## BrCl4Cs (#12), gap: HSE06
the Bethe-Salpeter equation (on r²SCAN's bands, from HSE06's gap) results
optical gap (first bright exciton, based on the HSE06 fundamental gap): 2.75 eV

## K2Nb2O9W (#156), gap: HSE06
the Bethe-Salpeter equation (on r²SCAN's bands, from HSE06's gap) results
optical gap (first bright exciton, based on the HSE06 fundamental gap): 3.16 eV